* orthorhombic NaAuSe [Cmcm, No. 63]: PET-MAD-S 1.6 (machine-learned potential) G$_H$ 7.16 GPa, Hill-averaged Young's modulus 19.17 GPa, Poisson's ratio (Hill) 0.339, polycrystalline longitudinal sound velocity 2.123 km s⁻¹, isotropic aggregate V$_S$ 1.047 km s⁻¹, θ$_D$^el 119.2 K
* trigonal LaIrSbO$_6$ [P-31m, No. 162]: MACE-MPA-0 (machine-learned potential) G$_H$ 42.86 GPa, Hill-averaged Young's modulus 114.7 GPa, maximum zone-centre vibrational frequency of the computational cell 613.0 cm^-1, ΔE relative to the P312 configuration 23.01 meV atom⁻¹, Poisson's ratio (Hill) 0.338, polycrystalline longitudinal sound velocity 4.980 km s⁻¹
* tetragonal La$_2$CoIn$_8$ [P4/mmm, No. 123]: PET-OMat-S (machine-learned potential) G$_H$ 30.64 GPa, Hill-averaged Young's modulus 77.82 GPa, elastic tensor component C$_{11}$ 97.38 GPa, elastic tensor component C$_{12}$ 32.77 GPa, elastic tensor component C$_{13}$ 37.98 GPa, elastic tensor component C$_{33}$ 94.90 GPa
* monoclinic Cs$_2$AlGaS$_4$ [C2, No. 5]: PBEsol G$_H$ 5.07 GPa, Hill-averaged Young's modulus 13.60 GPa, Poisson's ratio (Hill) 0.342, polycrystalline longitudinal sound velocity 2.650 km s⁻¹, isotropic aggregate V$_S$ 1.300 km s⁻¹